First-principles data

Crystal  Space group  Method  net magnetization [μB/atom]
YV4Fe8  I4/mmm  GGA-PBE  0.71
Tc2Al5  C2/m  r²SCAN  0.00